First-principles data

In6TeO12 (R-3) was studied in r2SCAN, where its mean In Bader volume equals 11.8 Å^3, its mean Te Bader volume equals 8.6 Å^3 and its mean O Bader volume equals 12.9 Å^3.

Y4CoBi (C2/c) was studied in r2SCAN, where its N(EF) including spin-orbit coupling equals 0.42 per eV per atom.

Within r2SCAN+U+rVV10, BaCaMn2Cl8 (P-3) is found to have an E_hull of 114 meV/atom and a density of 2.93 g/cm^3.

Within r2SCAN, CaRh4B4 (P42/n) is found to have a mean ε2 over 800–2500 nm (interband only, no Drude term) of 17.

Ba2EuReO6 (Fm-3m) was studied in r2SCAN, where its maximum oxygen nuclear quadrupole resonance (NQR) frequency equals 0.221 MHz.

CsPd2F5 (Imma) was studied in r2SCAN, where its density of states effective mass for electrons equals 11 m_0, its conduction-band effective DOS at room temperature equals 9.8e+20 cm^-3, its energy difference from the first conduction band to the next with the same spin equals 0.00 eV, its valence-band hole effective mass equals 1.4 m_0, its m*_DOS,h equals 3.9 m_0 and its valence-band effective DOS at room temperature equals 1.9e+20 cm^-3.

Within r2SCAN, PrCdTl (P63/mmc) is found to have a density of states at the Fermi level of 0.50 per eV per atom.

Within r2SCAN, Y2Ni2Ag (Cmmm) is found to have a L* value of 80, a redness (a*) of -1, a b* value of 5 and a CIELAB chroma C* of 5.

NiFeCl5 (C2/c) was studied in HSE06, where its calculated minimum direct band gap equals 2.50 eV.

Mg(ClO3)2·6H2O (P21/c) was studied in r2SCAN+rVV10, where its mean Mg Bader volume equals 4.5 Å^3, its mean H Bader volume equals 1.9 Å^3, its mean Cl Bader volume equals 11.6 Å^3 and its mean O Bader volume equals 17.7 Å^3.

Within r2SCAN, MgIrGa4 (Pmma) is found to have a reflectivity at 450 nm of 59 %, a reflectivity at 550 nm of 60 %, a reflectivity at 633 nm of 56 % and a reflectivity at 650 nm of 55 %.

MnZr2TiS6 (R3) was studied in r2SCAN, where its EFG Vzz (Mn) equals -0.36 ×10²¹ V/m², its asymmetry parameter of the electric field gradient at Mn equals 0.45, its absolute value of the nuclear quadrupole coupling constant of manganese equals 2.88 MHz, its maximum manganese nuclear quadrupole resonance (NQR) frequency equals 0.834 MHz, its EFG Vzz (Ti) equals -3.83 ×10²¹ V/m² and its asymmetry parameter of the electric field gradient at Ti equals 0.35.

Within r2SCAN, Mn3NiAs2 (Pmc21) is found to have a net magnetization of 0.00 Bohr magnetons per atom.

monoclinic double perovskite Sr2CaMoO6 was studied in r2SCAN shifted to the HSE06 gap, where its n∞ equals 2.10, its electronic dielectric constant equals 4.43, its refractive index at 589 nm equals 2.18, its birefringence in the long-wavelength limit equals 0.013, its birefringence (λ = 589 nm) equals 0.015 and its constringence equals 18.

Within r2SCAN shifted to the HSE06 gap, SrAg2F4 (C2/m) is found to have a refractive index n in the crystallographic c direction at λ = 589 nm of 1.58, a b-axis refractive index at 589 nm of 1.60 and an index of refraction for 589 nm light polarized perpendicular to the bc-plane of 1.65.

C14H14N4O6 (P-1) was studied in r2SCAN+rVV10, where its bulk modulus equals 14 GPa.

K2NiF4-type Sr2HfO4 was studied in HSE06, where its calculated minimum direct band gap equals 5.44 eV, its calculated band-gap energy (incl. SOC) equals 5.26 eV and its calculated lowest direct energy gap with spin–orbit effects equals 5.38 eV.

Hf2MnAl (P4/mmm) was studied in r2SCAN, where its plasma frequency equals 2.62 eV, its vF,rms equals 4.54 ×10⁵ m/s, its ρ0 × λ equals 34.2 ×10⁻¹⁶ Ω m², its minimum plasma energy ħω_p equals 2.59 eV, its ωp,max equals 2.68 eV and its ρλ product along the best axis equals 30.3 ×10⁻¹⁶ Ω m².

Within r2SCAN, 119Sn Mössbauer spectroscopy of Mn3SnN antiperovskite is found to have a Sn Mössbauer isomer shift with respect to CaSnO3 or SnO2 of 1.76 mm/s, a tin quadrupole splitting Δ of -0.38 mm/s, an EFG Vzz (Sn) of 4.63 ×10²¹ V/m² and an asymmetry parameter of the electric field gradient at Sn of 0.00.

Within r2SCAN, La2MgNi2Al3 (Cm) is found to have an average volume per atom of 20.3 Å3/atom.

Within r2SCAN+rVV10, C3H5LiO4 (P21/c) is found to have a dNN(H–O) of 0.99 Å, a dNN(H–C) of 1.09 Å, a dNN(C–O) of 1.26 Å and a dNN(Li–O) of 1.90 Å.

Within r2SCAN+rVV10, BiHgSbS4 (C2/m) is found to have an E_hull of 5 meV/atom, a cohesive energy (E_coh) of 2.97 eV per atom, a density of 6.21 g/cm^3 and a formation enthalpy with spin-orbit coupling of -0.300 eV per atom.

Within r2SCAN, IrSn4 (I41/acd) is found to have an imaginary part of the interband dielectric function at 3 eV of 21 and an imaginary part of the interband dielectric function at 5 eV of 8.8.

Within r2SCAN+U, Mg2CoF6 (R3) is found to have an opposite-spin valence band edge below the VBM of 0.97 eV and an opposite-spin conduction band edge above the CBM of 0.94 eV.